Simulation summary

According to HSE06, a neutral Po vacancy in a sheet of RhPoBr (36-atom cell, from the pure elements) has a formation enthalpy of 3.13 eV.